First-principles data

Compound; System; Functional; Remark; O 1s BE shift vs. mean O BE of the defect-free film [eV]
low-density a-InGaZnO4 (ρ = 5.53 g/cm³); "O atom (of a hydroxyl; neighbours Ga at 1.84 Å (which has 5 O), Zn at 1.95 Å (4 O); H at 0.962 Å; 0.96 Å from the defect) at interstitial H (charge -1; as a hydroxyl; nearest metals Ga at 2.4 Å, Zn at 2.5 Å, Ga at 2.7 Å, In at 2.9 Å and Zn at 3.0 Å)"; r2SCAN ΔSCF; "a learned potential made the glass; metals trap two of the electrons, and in HSE06 such forms are almost never as stable as charge +1; includes a lasting rearrangement of the glass; without the cell's charged background, about 0.2 eV higher per unit of positive charge"; 1.50